Computed values

* KCaPt<sub>6</sub>B<sub>2</sub> in No. 191: r2SCAN+rVV10 compression modulus 175 GPa